{"formula": "initially bare Cu(111), after adsorbing 6.1 Br per nm²", "case": "removal of one surface atom as CuBr(g), 0.66 nm² cell", "xc": "r2SCAN+rVV10", "remark": "not checked against measurements; an upper bound", "removal energy (at the easiest site found, with any ligands taken from the surface) [eV]": 4.71}
{"formula": "initially unpassivated, dimerized silicon (100) in the buckled p(2×2) structure, after adsorbing 8.5 bromine atoms per nm²", "case": "removal of one surface atom as SiBr2(g), 1.18 nm² cell", "xc": "rev-vdW-DF2//r2SCAN+rVV10", "remark": "not checked against measurements; a rebuilt layer, which a real surface needn't reach; an upper bound", "removal energy (at the easiest site found, with any ligands taken from the surface) [eV]": 0.97}
{"formula": "initially bare Al(111), after adsorbing 14.5 F per nm²", "case": "removal of one surface atom as AlF3(g), 0.83 nm² cell", "xc": "rev-vdW-DF2//r2SCAN+rVV10", "remark": "not checked against measurements; a rebuilt layer, which a real surface needn't reach; an upper bound", "removal energy (at the easiest site found, with any ligands taken from the surface) [eV]": 2.23}
{"formula": "initially bare Si0.5Ge0.5(100), with buckled dimers (p(2×2)), after adsorbing 4.9 F per nm²", "case": "removal of one surface atom as GeF4(g), 1.23 nm² cell", "xc": "rev-vdW-DF2//r2SCAN+rVV10", "remark": "not checked against measurements; a rebuilt layer, which a real surface needn't reach; an upper bound; one random arrangement of the alloy", "removal energy (at the easiest site found, with any ligands taken from the surface) [eV]": 7.54}
{"formula": "initially bare amorphous HfO2, after replacing 2.5 O per nm² by 2 F each", "case": "removal of one surface atom as HfF4(g), 1.20 nm² cell", "xc": "HSE06//r2SCAN+rVV10", "remark": "not checked against measurements; a rebuilt layer, which a real surface needn't reach; an upper bound; one patch of a glass that a learned potential made", "removal energy (at the easiest site found, with any ligands taken from the surface) [eV]": 5.30}
{"formula": "rearranged OH-bearing amorphous SiO2 surface at an adsorbed HF coverage of 2.8 nm⁻²", "case": "removal of one surface atom as H2O(g), 1.45 nm² cell", "xc": "HSE06//r2SCAN+rVV10", "remark": "not checked against measurements; a rebuilt layer, which a real surface needn't reach; an upper bound; one patch of a glass that a learned potential made", "removal energy (at the easiest site found, with any ligands taken from the surface) [eV]": 0.43}
{"formula": "surface obtained by adsorbing 2.6 HCl per nm² on the bare (101) face of anatase TiO2", "case": "removal of one surface atom as H2O(g), 1.16 nm² cell", "xc": "rev-vdW-DF2//r2SCAN+rVV10", "remark": "not checked against measurements; an upper bound", "removal energy (at the easiest site found, with any ligands taken from the surface) [eV]": 1.16}
{"formula": "bare Ru(10-10) following oxygen adsorption, 8.7 × 10¹⁴ cm⁻² O added", "case": "removal of one surface atom as RuO4(g), 0.92 nm² cell", "xc": "RPBE//r2SCAN+rVV10", "remark": "not checked against measurements; an upper bound; r2SCAN+rVV10's magnetism here may be an artefact", "removal energy (at the easiest site found, with any ligands taken from the surface) [eV]": 6.26}
{"formula": "β-Si3N4(0001) surface bearing 6.0 NH2 and 6.0 NH per nm², with 4.0 HCl per nm² adsorbed", "case": "removal of one surface atom as NH3(g), 1.50 nm² cell", "xc": "r2SCAN+rVV10", "remark": "not checked against measurements; an upper bound", "removal energy (at the easiest site found, with any ligands taken from the surface) [eV]": 0.62}
{"formula": "F-covered InP(110) at a coverage of 2.7 F atoms/nm², starting from the clean surface", "case": "removal of one surface atom as PF3(g), 1.47 nm² cell", "xc": "RPBE//r2SCAN+rVV10", "remark": "not checked against measurements; a rebuilt layer, which a real surface needn't reach; an upper bound", "removal energy (at the easiest site found, with any ligands taken from the surface) [eV]": 0.96}
{"formula": "initially bare MgO(100), after replacing 0.7 O per nm² by 2 Br each", "case": "removal of one surface atom as MgBr2(g), 1.41 nm² cell", "xc": "HSE06//r2SCAN+rVV10", "remark": "not checked against measurements; an upper bound", "removal energy (at the easiest site found, with any ligands taken from the surface) [eV]": 4.98}